Simulation summary

Task: estimate the r²SCAN result for an O atom (bonded to 5 Zn; 2.52 Å from the defect) at interstitial H (charge -1; as H on metal; nearest metals Zn at 1.7 Å, Zn at 1.9 Å, Zn at 2.1 Å, Ga at 2.7 Å and Zn at 2.7 Å) in low-density amorphous InGaZnO4 (5.53 g/cm³) (remark: such values missed their lab check; a learned potential made the glass; usually not the lowest form at this charge).
Answer: NQCC C_Q for ¹⁷O 3.21 MHz and quadrupolar asymmetry 0.18